DFT results

Hf3Re2Zn (space group P4/mmm) by DFT (r2SCAN) -> average QTAIM atomic volume of Hf 13.7 Å3, average QTAIM atomic volume of Re 23.1 Å3, average QTAIM atomic volume of Zn 19.0 Å3
Zr₆RhS₂ (space group Pnnm, orthorhombic) by DFT (r2SCAN) -> average QTAIM atomic volume of Zr 17.9 Å3, average QTAIM atomic volume of Rh 25.6 Å3, average QTAIM atomic volume of S 21.1 Å3
AgAu₂Bi₂ (space group P4/mbm, tetragonal) by DFT (r2SCAN) -> average QTAIM atomic volume of Ag 20.6 Å3, average QTAIM atomic volume of Au 22.6 Å3, average QTAIM atomic volume of Bi 25.4 Å3
Ag₂ScZr₂S₆ (space group P-31m, trigonal) by DFT (r2SCAN) -> average QTAIM atomic volume of Ag 18.4 Å3, average QTAIM atomic volume of Sc 10.2 Å3, average QTAIM atomic volume of Zr 12.6 Å3, average QTAIM atomic volume of S 25.8 Å3
Hf₉W₄As (space group P6₃/mmc, hexagonal) by DFT (r2SCAN) -> average QTAIM atomic volume of Hf 18.2 Å3, average QTAIM atomic volume of W 23.5 Å3, average QTAIM atomic volume of As 25.3 Å3
Ca₃Ag₈Zn₃ (space group Immm, orthorhombic) by DFT (r2SCAN) -> average QTAIM atomic volume of Ca 14.8 Å3, average QTAIM atomic volume of Ag 23.8 Å3, average QTAIM atomic volume of Zn 17.8 Å3
PaUO₄ (space group I4₁/amd, tetragonal) by r2SCAN+U -> average QTAIM atomic volume of Pa 15.6 Å3, average QTAIM atomic volume of U 17.1 Å3, average QTAIM atomic volume of O 12.4 Å3
Ta2CuSi (space group Amm2) by DFT (r2SCAN) -> average QTAIM atomic volume of Ta 15.1 Å3, average QTAIM atomic volume of Cu 14.1 Å3, average QTAIM atomic volume of Si 15.7 Å3
PtAu₂Al₆ (space group Immm, orthorhombic) by DFT (r2SCAN) -> average QTAIM atomic volume of Pt 39.5 Å3, average QTAIM atomic volume of Au 37.5 Å3, average QTAIM atomic volume of Al 7.6 Å3
Ba₂CeS₄ (space group Pbam, orthorhombic) by r2SCAN+rVV10 -> average QTAIM atomic volume of Ba 27.2 Å3, average QTAIM atomic volume of Ce 19.0 Å3, average QTAIM atomic volume of S 33.0 Å3
Ca₅Sn₂N₆ (space group C2/m, monoclinic) by DFT (r2SCAN) -> average QTAIM atomic volume of Ca 13.1 Å3, average QTAIM atomic volume of Sn 15.7 Å3, average QTAIM atomic volume of N 19.7 Å3
Ca2NiRh4Sb3 (space group P-4m2) by DFT (r2SCAN) -> average QTAIM atomic volume of Ca 13.9 Å3, average QTAIM atomic volume of Ni 14.9 Å3, average QTAIM atomic volume of Rh 21.7 Å3, average QTAIM atomic volume of Sb 23.0 Å3
Tl₂Sr₃O₆ (space group Pbam, orthorhombic) by DFT (r2SCAN) -> average QTAIM atomic volume of Tl 17.3 Å3, average QTAIM atomic volume of Sr 16.7 Å3, average QTAIM atomic volume of O 15.3 Å3
MgAg2Zn9 (space group R-3m) by DFT (r2SCAN) -> average QTAIM atomic volume of Mg 7.0 Å3, average QTAIM atomic volume of Ag 19.3 Å3, average QTAIM atomic volume of Zn 15.3 Å3
CmCoH₄ (space group Cmcm, orthorhombic) by DFT (r2SCAN) -> average QTAIM atomic volume of Cm 17.9 Å3, average QTAIM atomic volume of Co 11.5 Å3, average QTAIM atomic volume of H 5.7 Å3
NiAuTe2 (space group R-3m) by r2SCAN+rVV10 -> average QTAIM atomic volume of Ni 12.2 Å3, average QTAIM atomic volume of Au 31.0 Å3, average QTAIM atomic volume of Te 27.7 Å3
Pd₄Ag₃Bi₂ (space group P-3m1, trigonal) by DFT (r2SCAN) -> average QTAIM atomic volume of Pd 17.8 Å3, average QTAIM atomic volume of Ag 17.0 Å3, average QTAIM atomic volume of Bi 20.5 Å3
Ru₅PdAl₆ (space group Immm, orthorhombic) by DFT (r2SCAN) -> average QTAIM atomic volume of Ru 22.0 Å3, average QTAIM atomic volume of Pd 19.7 Å3, average QTAIM atomic volume of Al 5.1 Å3
Ru (space group Fm-3m) by DFT (r2SCAN) -> average QTAIM atomic volume of Ru 13.6 Å3
yavapaiite-type SrGe(PO₄)₂ (space group C2/m, monoclinic) by DFT (r2SCAN) -> average QTAIM atomic volume of Sr 17.5 Å3, average QTAIM atomic volume of Ge 5.7 Å3, average QTAIM atomic volume of P 2.8 Å3, average QTAIM atomic volume of O 14.6 Å3
Ag₂W₂O₇ (space group C2/m, monoclinic) by DFT (r2SCAN) -> average QTAIM atomic volume of Ag 19.3 Å3, average QTAIM atomic volume of W 10.8 Å3, average QTAIM atomic volume of O 16.2 Å3
ordered FeRh₂Ga₀.₅Al₀.₅ (space group P4/mmm, tetragonal) by DFT (r2SCAN) -> average QTAIM atomic volume of Fe 10.0 Å3, average QTAIM atomic volume of Rh 17.6 Å3, average QTAIM atomic volume of Ga 11.1 Å3, average QTAIM atomic volume of Al 5.5 Å3
Ba₄Pd₃Ag (space group Pmm2, orthorhombic) by DFT (r2SCAN) -> average QTAIM atomic volume of Ba 30.3 Å3, average QTAIM atomic volume of Pd 33.6 Å3, average QTAIM atomic volume of Ag 33.6 Å3
CuAlTiS4 (space group Imma) by DFT (r2SCAN) -> average QTAIM atomic volume of Cu 13.5 Å3, average QTAIM atomic volume of Al 4.6 Å3, average QTAIM atomic volume of Ti 8.9 Å3, average QTAIM atomic volume of S 24.2 Å3
AuSc6O12 (space group R-3) by DFT (r2SCAN) -> average QTAIM atomic volume of Au 12.2 Å3, average QTAIM atomic volume of Sc 8.4 Å3, average QTAIM atomic volume of O 12.7 Å3
V₂Ir₃Pt (space group Cmmm, orthorhombic) by DFT (r2SCAN) -> average QTAIM atomic volume of V 8.9 Å3, average QTAIM atomic volume of Ir 16.7 Å3, average QTAIM atomic volume of Pt 15.9 Å3
Ba₅Re₃O₁₅Cl (space group P6₃cm, hexagonal) by DFT (r2SCAN) -> average QTAIM atomic volume of Ba 23.7 Å3, average QTAIM atomic volume of Re 10.4 Å3, average QTAIM atomic volume of O 14.8 Å3, average QTAIM atomic volume of Cl 34.0 Å3
LaGaBi₂ (space group P6/mmm, hexagonal) by r2SCAN+rVV10 -> average QTAIM atomic volume of La 24.0 Å3, average QTAIM atomic volume of Ga 20.3 Å3, average QTAIM atomic volume of Bi 36.3 Å3
Cs₂Rb₃NpS₆ (space group C2/m, monoclinic) by r2SCAN+rVV10 -> average QTAIM atomic volume of Cs 38.2 Å3, average QTAIM atomic volume of Rb 30.4 Å3, average QTAIM atomic volume of Np 16.8 Å3, average QTAIM atomic volume of S 35.7 Å3
Sc2InGa (space group P4/mmm) by DFT (r2SCAN) -> average QTAIM atomic volume of Sc 13.1 Å3, average QTAIM atomic volume of In 29.6 Å3, average QTAIM atomic volume of Ga 25.9 Å3
K2NaBiCl6 (space group P21/c) by r2SCAN+rVV10 -> average QTAIM atomic volume of K 21.3 Å3, average QTAIM atomic volume of Na 9.0 Å3, average QTAIM atomic volume of Bi 20.0 Å3, average QTAIM atomic volume of Cl 34.9 Å3
ordered InSb₀.₅As₀.₅ (space group I-42d, tetragonal) by r2SCAN+rVV10 -> average QTAIM atomic volume of In 25.4 Å3, average QTAIM atomic volume of Sb 40.7 Å3, average QTAIM atomic volume of As 33.4 Å3